crystal, symmetry, case, functional, remark, substitution energy [eV]
black phosphorus, Cmce, "C_{P} center, 1 in 24", N12, doubtful: it includes the strain energy of another functional's geometry, 1.8
hexagonal intermetallic HfNiAl, P-62m, "Ag_{Ni} center (6-fold site), 1 in 9", WC, doubtful: it includes the strain energy of another functional's geometry, 1.8